{"formula": "Ta2Si on top of GaN(000-1)", "xc": "r2SCAN meta-GGA", "interface energy E_int [J/m2]": 1.85}
{"formula": "TiTe on 3C-SiC(001)", "xc": "r2SCAN meta-GGA", "interface energy E_int [J/m2]": 1.77}
{"formula": "TaPt2 on Ge(111)", "xc": "r2SCAN meta-GGA", "interface energy E_int [J/m2]": 0.76}
{"formula": "IrGe on Si(111)", "xc": "r2SCAN meta-GGA", "interface energy E_int [J/m2]": -0.13}
{"formula": "TaSi2 on top of Si(001), with segregated O", "xc": "r2SCAN meta-GGA", "interface energy E_int [J/m2]": 0.98}
{"formula": "Pt2Si on top of c-BN(110)", "xc": "r2SCAN meta-GGA", "interface energy E_int [J/m2]": 3.75}
{"formula": "AuSn on top of GaN(000-1)", "xc": "r2SCAN meta-GGA", "interface energy E_int [J/m2]": 1.31}
{"formula": "NiAs on top of Ge(111)", "xc": "r2SCAN meta-GGA", "interface energy E_int [J/m2]": 0.66}
{"formula": "CaSn3 on top of Si(001)", "xc": "r2SCAN meta-GGA", "interface energy E_int [J/m2]": 0.53}
{"formula": "Au5Sn on top of 4H-SiC(000-1)", "xc": "r2SCAN meta-GGA", "interface energy E_int [J/m2]": 1.20}
{"formula": "In on top of SiGe(001)", "xc": "r2SCAN meta-GGA", "interface energy E_int [J/m2]": 0.50}
{"formula": "ReSi on top of Si(001), with segregated B", "xc": "r2SCAN meta-GGA", "interface energy E_int [J/m2]": 1.54}
{"formula": "MoNi4 on top of O-terminated diamond(111)", "xc": "r2SCAN meta-GGA", "interface energy E_int [J/m2]": -2.74}
{"formula": "ReSi on top of Si(001), with segregated Sb", "xc": "r2SCAN meta-GGA", "interface energy E_int [J/m2]": 1.57}
{"formula": "V3B2 on SiGe(110)", "xc": "r2SCAN meta-GGA", "interface energy E_int [J/m2]": 0.97}
{"formula": "Ca2N on β-Ga2O3(100)", "xc": "r2SCAN meta-GGA", "interface energy E_int [J/m2]": -2.89}
{"formula": "Ir on top of Ge(110)", "xc": "r2SCAN meta-GGA", "interface energy E_int [J/m2]": 0.48}
{"formula": "RhSi on top of Ga2AsP(110)", "xc": "r2SCAN meta-GGA", "interface energy E_int [J/m2]": 1.28}
{"formula": "NiSi on Si(001), with segregated Li", "xc": "r2SCAN meta-GGA", "interface energy E_int [J/m2]": 1.17}
{"formula": "ScRe2 on top of Si(111)", "xc": "r2SCAN meta-GGA", "interface energy E_int [J/m2]": 0.19}
{"formula": "V3Si on Cd2SeTe(110)", "xc": "r2SCAN meta-GGA", "interface energy E_int [J/m2]": 0.96}
{"formula": "MgEr on top of BAs(001)", "xc": "r2SCAN meta-GGA", "interface energy E_int [J/m2]": -1.44}
{"formula": "Zr3Si2 on top of Si(111)", "xc": "r2SCAN meta-GGA", "interface energy E_int [J/m2]": 0.77}
{"formula": "Y3Si5 on top of Si(111), with segregated Ge", "xc": "r2SCAN meta-GGA", "interface energy E_int [J/m2]": 0.20}